| compound | symmetry | system | method | remark | result | lab value |
|---|---|---|---|---|---|---|
| Ru3Pt5(110) surface | P4/mmm, No. 123 | slab thickness = 9.6 Å | DFT (r2SCAN) | doubtful | average DOS within approximately ±0.2 eV of the Fermi level 1.321 states/eV per atom | - |
| Pt2Ge | I4/mmm | Sb substituting for Ge, 1 in 8 | DFT (r2SCAN) | - | cell parameter a 3.969 Å; unit-cell parameter c 6.468 Å; mean dopant–neighbour distance over the 8 closest atoms 2.651 Å; per-atom volume change ΔV/V0 2.239 % | - |
| Mn2CoGe | F-43m, No. 216 | Pd_Co, substitution level 1/8 | r2SCAN+rVV10 | - | average DOS within approximately ±0.4 eV of the Fermi level 0.646 states/eV per atom; DOS spin polarization near EF -41.66 %; total spin magnetic moment of the cell 69.6 μB; maximum local spin moment 3.883 μB | - |
| Y2Rh3Cu | R-3m, No. 166 | Vac_Rh^×, 24-atom supercell | DFT (r2SCAN) | - | average displacement of first-nearest-neighbor atoms away from the defect site -0.008 Å; largest host-atom relaxation distance 0.053 Å | - |
| Ti5Ni3(110) surface | P4/mmm, No. 123 | slab thickness = 8.4 Å | DFT (PBEsol) | - | surface energy 2.0 J m-2 | - |
| RbMgCl3 | P63/mmc | - | DD-r2SCANH | - | theoretical widest DOS gap near the Fermi level EF 8.507 eV; theoretical E_gap (HOMO-LUMO) 8.507 eV | - |
| PtPdCuSn | I-4m2 | Au substituting for Pt, 1 in 8 | DFT (r2SCAN) | - | average DOS within approximately ±0.4 eV of the Fermi level 0.389 states/eV per atom | - |
| HfZrCoNi | Amm2 | (110) surface, 7.6 Å film | DFT (r2SCAN) | - | surface energy 2.0 J m-2 | - |
| Mg2Sc3Ni2 | - | thin film exposing the (110) face, ~11 Å thick, indexed on the ordered crystal's axes, outermost Mg replaced by Li | DFT (PBEsol) | - | average DOS within approximately ±0.2 eV of the Fermi level 0.962 states/eV per atom; DOS spin polarization near EF 10.89 %; maximum local spin moment 0.263 μB | - |
| ZnSnAsSb(010) surface | Cc, No. 9 | slab thickness = 4.3 Å | HISS+SOC | - | theoretical smallest valence-to-conduction band gap at the same k-point 1.513 eV | - |
| Sc2Se3 | R-3m, No. 166 | 2D form, number of layers: 3 | HSE06+D3 | - | nearest-neighbor distance averaged over all atoms 2.646 Å; geometric thickness (center to center of the outermost atoms) 25.33 Å; mean spacing of neighbouring layers 9.548 Å | - |
| ScZr2N3 | P-3m1, No. 164 | - | optB86b-vdW | - | theoretical band gap 0.0 eV | - |
| HfTiAsP | P-6m2, No. 187 | - | DFT (PBEsol) | - | enthalpy of formation -1.2 eV atom⁻¹ | - |
| Zr2Ta3Si4 | P21/c | (010) surface, 6.8 Å film | DFT (r2SCAN) | - | surface energy 2.7 J m-2 | - |
| YSc2Ir3(110) surface | P4/mmm, No. 123 | slab thickness = 9.2 Å | SOGGA | doubtful | average DOS within approximately ±0.2 eV of the Fermi level 0.668 states/eV per atom | - |
| CrMnSb2O8(100) surface | Cmmm, No. 65 | slab thickness = 9.6 Å | DFT (PBEsol) | not the ground state; doubtful: this method may have relaxed the cell to another structure than the given one | surface energy 0.9 J m-2 | - |
| Be3CdS4 | P-43m, No. 215 | - | MVS | - | theoretical band gap 3.9 eV | - |
| Ga2Te5 | C2/m, No. 12 | - | PET-OMAD-S+D3(BJ) (machine-learned potential) | - | isotropic shear modulus μ (Hill approximation) 20.93 GPa; polycrystalline Young's modulus (Hill) 52.19 GPa; VRH Poisson's ratio 0.247 | - |
| Sc4RuCu2Ga | R-3m, No. 166 | Sn_Ga, substitution level 1/4 | PET-OMAD-S (machine-learned potential) | - | substitution energy 0.0 eV | - |
| PtNi3Si4 | P21/m, No. 11 | - | r2SCAN+SOC | - | average DOS within approximately ±0.4 eV of the Fermi level 0.278 states/eV per atom | - |
| Ru2CoNiAl4 | P4/mmm | Mn substituting for Ru (site 1 of 2), 1 in 8 | DFT (PBEsol) | - | average DOS within approximately ±0.4 eV of the Fermi level 0.368 states/eV per atom; DOS spin polarization near EF -21.78 %; total spin magnetic moment of the cell 1.696 μB; maximum local spin moment 1.747 μB | - |
| Cu2CrSnS4 | P-42m, No. 111 | - | DFT (r2SCAN) | - | theoretical band gap 0.0 eV | - |
| β-PtO2 | Pnnm, No. 58 | - | SevenNet-l3i5 (machine-learned potential) | - | enthalpy of formation -0.5 eV atom⁻¹ | PtO2 (phase not stated): formation enthalpy = -133.98 kJ/mol (298 K) |
| Cs2CuAuCl2Br4 | I4/mmm, No. 139 | - | r2SCAN+D3(BJ)+SOC | - | conduction-band effective mass 0.28 mₑ | - |
| Mn3TeO8 | C2/m, No. 12 | Vac_O^× (site 1 of 3), 36-atom supercell | hybrid DFT (HSE06) | not the ground state | average DOS within approximately ±0.4 eV of the Fermi level 0.017 states/eV per atom; total spin magnetic moment of the cell 35 μB; maximum local spin moment 3.868 μB | - |
| Hf10Ga6C | P-31m, No. 162 | - | r2SCAN+SOC | - | average DOS within approximately ±0.4 eV of the Fermi level 0.612 states/eV per atom | - |
| BaIrPtGa2 | P4/nmm, No. 129 | Vac_Ga^× (5-fold site), 30-atom supercell | r2SCAN+SOC | - | average DOS within approximately ±0.4 eV of the Fermi level 0.491 states/eV per atom | - |
| FrRb2TaTe4 | I-42m, No. 121 | - | DFT (r2SCAN) | - | atomic volume 46 Å3/atom | - |
| Ca2InGaN2 | P4mm, No. 99 | H_i^×, 24-atom supercell | HISS | doubtful | average DOS within approximately ±0.4 eV of the Fermi level 0.069 states/eV per atom | - |
| Cu3PSe4 | Pmn21, No. 31 | Pd_Cu (site 1 of 2), substitution level 1/12 | DFT (r2SCAN) | - | substitution energy 0.6 eV | - |
| Cd2OTe | I-42d | (110) surface, 6.1 Å film | hybrid DFT (HSE06) | - | theoretical smallest valence-to-conduction band gap at the same k-point 1.811 eV | - |
| TiIr4Al5(110) surface | P4/mmm, No. 123 | slab thickness = 8.3 Å | DFT (r2SCAN) | - | nearest-neighbor distance averaged over all atoms 2.553 Å; film thickness measured between the outermost atomic centers 6.650 Å; minimum atomic pair distance r_min 2.495 Å | - |